DFT results

At the r²SCAN level, CaY3 (P-6m2) shows a μ_Ca of -0.13 Bohr magnetons.
According to r²SCAN, NiIr4 (I4/m) has a μ_Ni of 0.71 Bohr magnetons and a μ_Ir of 0.13 Bohr magnetons.
According to r²SCAN, Hf₄Fe₃Pd (Pmmm) has a μ_Pd of 0.07 Bohr magnetons.
At the r²SCAN+U level, Cs₃Ca₂PuCl₉ (P-3m1) shows a μ_Pu of 5.46 Bohr magnetons.
At the r²SCAN level, Sc₃Co₂In₄ (P-6) shows a μ_Sc of 0.12 Bohr magnetons.
At the r²SCAN level, Pd₇O₈ (Pm-3) shows a μ_O of 0.16 Bohr magnetons.
At the r²SCAN+rVV10 level, BaSrAuAl (R3m) shows a μ_Ba of 0.06 Bohr magnetons, a μ_Au of 0.04 Bohr magnetons and a μ_Al of 0.06 Bohr magnetons.
At the r²SCAN level, ZrV₂Mn₃ (P4/mmm) shows a μ_Zr of -0.68 Bohr magnetons and a μ_V of -2.09 Bohr magnetons.
At the r²SCAN+U+rVV10 level, RbKMnCl₆ (P312) shows a μ_Mn of 3.15 Bohr magnetons and a μ_Cl of -0.05 Bohr magnetons.
According to r²SCAN+U, RbMn₂PuI₈ (P-3) has a μ_Mn of 4.48 Bohr magnetons and a μ_Pu of 4.97 Bohr magnetons.
According to r²SCAN, V₂Cr₄Si₅ (Ibam) has a μ_V of 0.72 Bohr magnetons.
At the r²SCAN+U+rVV10 level, C₄H₁₂CoO₉ (Cc) shows a μ_Co of 2.64 Bohr magnetons.
At the r²SCAN+U level, TlNp2Cl7 (C2/m) shows a μ_Np of 3.70 Bohr magnetons.
At the r²SCAN level, Mn3Co4Ge (I4/mmm) shows a μ_Co of 1.08 Bohr magnetons and a μ_Ge of -0.07 Bohr magnetons.
According to r²SCAN, Ti₂NbMn₂ (Cmcm) has a μ_Nb of -0.14 Bohr magnetons.
According to r²SCAN, Mn₃Pd₄Al (I4/mmm) has a μ_Pd of 0.10 Bohr magnetons and a μ_Al of -0.04 Bohr magnetons.
According to r²SCAN+U, RbPuTiBr₆ (C2/c) has a μ_Pu of 4.85 Bohr magnetons and a μ_Ti of 1.63 Bohr magnetons.
According to r²SCAN, Fe₂Am₂O₃Se₂ (I4/mmm) has a μ_Fe of -3.32 Bohr magnetons, a μ_Am of 5.46 Bohr magnetons and a μ_Se of -0.20 Bohr magnetons.
At the r²SCAN+U level, Na₂TlPuI₆ (R3) shows a μ_Pu of 4.93 Bohr magnetons.
At the r²SCAN level, Na3Cr2US6 (C2/m) shows a μ_Cr of 3.09 Bohr magnetons and a μ_U of 2.17 Bohr magnetons.
According to r²SCAN+U+rVV10, NiF₄ (C2/m) has a μ_Ni of 1.75 Bohr magnetons.
At the r²SCAN+U level, Na2MgCrF7 (Imma) shows a μ_Cr of 2.41 Bohr magnetons.
At the r²SCAN level, Rh₃Cu₅ (R-3m) shows a μ_Rh of 0.30 Bohr magnetons.
At the r²SCAN+rVV10 level, Na₂NpCl₆ (P4₂/mnm) shows a μ_Np of 2.86 Bohr magnetons.